{"formula": "amorphous Ta₂O₅ with an OH coverage of 4.7 nm⁻²", "case": "etch step *Ta + *OH + HCl(g) → *Ta-Cl + H2O(g) (HCl turning OH into H2O), 1.27 nm² cell", "xc": "r2SCAN+rVV10", "remark": "one patch of a glass that a learned potential made; the saddle covers only a later part of the step; the surface is metastable, as it has a lower form", "qTS(O) of the reacting atom (Bader) [e]": -1.22, "qTS(Cl) of the reacting atom (Bader) [e]": -0.72, "qTS(H) of the reacting atom (Bader) [e]": 0.62}
{"formula": "monoclinic (P21/c) HfO2 with Ce on 12.5% of the cation sites", "case": "clamped to the polar phase's (001) plane at -2% biaxial strain, in its own lowest orientation, one quasi-random Hf28Ce4O64 cell", "xc": "DFT (PBEsol)", "remark": "not checked against measurements; the monoclinic phase is strongly distorted", "energy relative to the polar orthorhombic Pca2_1 film [meV per formula unit]": -16.1}
{"formula": "sphalerite-type cadmium telluride", "case": "Sn atom occupying a Cd lattice site, charge +2, atom: Sn with 4 Te at 2.81 Å, part of the defect", "xc": "r2SCAN meta-GGA", "net Bader charge on Sn in the ground state [e]": 0.82}
{"formula": "monoclinic cobalt monogermanide", "case": "(101) top surface, current along [010], single crystal with fully diffuse surfaces", "xc": "r2SCAN + a Boltzmann size-effect model", "remark": "not checked against measurements; its bulk resistivity comes from a calculation that missed its lab check", "295 K resistivity of a 5 nm-thick film [μΩ-cm]": 8.42, "295 K resistivity of a 10 nm-thick film [μΩ-cm]": 7.26, "295 K resistivity of a 20 nm-thick film [μΩ-cm]": 6.69}
{"formula": "indium(III) phosphide", "sg": "P6₃mc", "case": "wurtzite structure, in tension along [10-10], other stresses relaxed", "xc": "HSE06 on r2SCAN geometries", "remark": "on a coarse k-mesh that may miss the band edges", "bandgap at the r2SCAN peak stress [eV]": 0.08}
{"formula": "bare Si(100), with buckled dimers (p(2×2))", "case": "band of the Hf-N stretch of N bonded to two C and Hf (mixed with the rock of CH3 bonded to N; symmetric N-C stretch of CH3 bonded to N; the higher in wavenumber of 2 such; one mode per cell) at the reacting site after the step HfCp(NMe2)3 → Hf(C5H5)(NMe2)2* + NMe2*, 1.2 nm² cell", "xc": "rev-vdW-DF2", "remark": "not checked against measurements; the product may have lower forms", "IR intensity per cell with the field normal to the surface [km/mol]": 2.2}
{"formula": "amorphous gallium zinc oxide with an atomic Ga:Zn ratio of 2:1", "case": "O atom (neighbours Ga at 1.82 Å (which has 4 O), Ga at 1.83 Å (4 O), Zn at 2.03 Å (4 O)), defect-free, quenched sample 3", "xc": "r2SCAN ΔSCF", "remark": "not checked against measurements; a learned potential made the glass", "O 1s binding energy relative to the average for oxygen in the defect-free film [eV]": 0.04}
{"formula": "N at the Σ3 (110) twist grain boundary in bcc W", "case": "interstitial, 2.35 solute atoms per nm²", "xc": "LAK + Landauer transport", "remark": "the same calculation in r2SCAN missed its lab check on pure metals' clean boundaries; the functionals differ widely on the added resistance; may not be converged", "solute contribution to the specific grain boundary resistance [fΩ m²]": -0.46, "area-specific resistance [fΩ m²]": 1.61, "average probability of electron reflection [%]": 52.9, "ballistic Landauer conductance per unit area [×10¹⁵ S/m²]": 0.3293}
{"formula": "bare Cu(111) slab", "case": "N atom (in C4H12N2Ti; bonded to 2 C and Ti; one of 2 alike) of the adsorbed product of the step Ti(NMe2)3* → Ti(NMe2)2* + NMe2* (earlier: Ti(NMe2)4 dissociates at its bond to NMe2), coverage 1.14 per nm²", "xc": "r2SCAN ΔSCF on r2SCAN+rVV10 geometries", "remark": "not checked against measurements; the product may have lower forms", "initial-state part of the N 1s shift (relative to N bonded to 2 C and Ti in gaseous Ti(NMe2)4, after adding the adsorbate-free surface's work function) [eV]": 2.18}
{"formula": "Ag adatom at a close-packed Ta(110) step", "xc": "r2SCAN+rVV10", "remark": "this method missed its lab check on barriers; the program warned about an electronic state; the slab's magnetism may be an artefact", "diffusion barrier for hops on the terrace above the step [eV]": 0.299, "hopping barrier for interlayer transport down the step, measured from the upper-edge site [eV]": 0.553, "Ehrlich–Schwoebel barrier for hopping (step-descent saddle energy minus terrace saddle energy) [eV]": 0.441}
{"formula": "a Si dangling bond (backed by two Si and one O) near the interface of HfSiO4 on Si(001)", "case": "0.7 Å into the Si from interface 1, the upper (001) face of Si against HfSiO4, total charge 0, reaction: Si-H + HCl → Si-Cl + H2", "xc": "r2SCAN+rVV10 + transition-state theory with a kT/h prefactor", "remark": "one path at one site in one model; the products have a lower arrangement; not checked against measurements", "log10 kr (s⁻¹, ZPE-corrected, T = 125 °C)": -5.6, "log10 kr (s⁻¹, ZPE-corrected, T = 400 °C)": 2.2}
{"formula": "silyl-transfer reaction RhCl(CO)₂ + SiH₂Cl₂ → Rh(SiHCl₂)(CO)₂ + HCl in the gas phase", "xc": "ωB97X-D3(BJ)", "remark": "an atom bridges the metal and another atom in the product", "Rh–Si internuclear separation for the new bond in the first-listed product [Å]": 2.26, "Mayer bond order of the new Rh-Si bond in the first product": 0.86, "Rh Hirshfeld charge (first product) [e]": 0.06}
{"formula": "N dangling bond (backed by two Si) near the interface of Si3N4 on GaN(1-100)", "case": "1.5 Å into the amorphous Si3N4 from interface 1", "xc": "HSE06 hybrid DFT", "remark": "one site in one model", "M_tot (spin) for charge state -1 [Bohr magnetons]": 0.00, "minimum bond length at the N atom (N–Si bond), charge state -1 [Å]": 1.601, "intrinsic atomic orbital charge, N atom, q = -1 [e]": -1.19}
{"formula": "bond-breaking step N₂O* → N₂* + oxygen adatom on rhodium (111) with a preadsorbed CO density of 9.9 nm⁻²", "case": "1.01 nm² cell", "xc": "rev-vdW-DF2", "remark": "the saddle is mainly another motion than the bond's breaking", "TS N···O distance (bond cleavage) [Å]": 1.26, "absolute value of the transition-state imaginary frequency, frozen slab [cm⁻¹]": 170, "net Bader charge of the adsorbate at the transition state [e]": -0.32, "ΔZPE‡ (forward) [eV]": -0.06}
{"formula": "Ir(EtCp)(cod) adsorbed on Ir(211) precovered with 5.5 H per nm²", "case": "1.82 nm² cell, cod: 1,5-cyclooctadiene", "xc": "rev-vdW-DF2", "remark": "this method missed its lab check on clean surfaces; an adsorbate's ring lies on the surface, and has nearly left its metal", "surface binding energy of the adsorbate, Eb (negative if bound) [eV]": -2.96, "change in adsorption energy relative to the clean surface (positive = weaker binding) [eV]": 1.39}
{"formula": "amorphous indium gallium zinc oxide with an atomic ratio of In:Ga:Zn = 1:3:2", "case": "O atom (neighbours Ga at 1.81 Å (which has 4 O), Ga at 1.82 Å (4 O); 3.42 Å from the defect) at an O vacancy with one H 2.1 Å away (charge -1; as H on metal; the missing O was bonded to 1 In, 1 Ga and 1 Zn; the metals nearest to the vacant site are Zn at 1.5 Å, Ga at 1.6 Å, In at 2.4 Å, Ga at 3.1 Å and Zn at 3.3 Å)", "xc": "r2SCAN meta-GGA", "remark": "such values missed their lab check; a learned potential made the glass; the structure isn't a minimum in HSE06; metals trap two of the electrons, and in HSE06 such forms are almost never as stable as charge +1", "¹⁷O QCC (C_Q) [MHz]": 4.86, "η (EFG)": 0.82}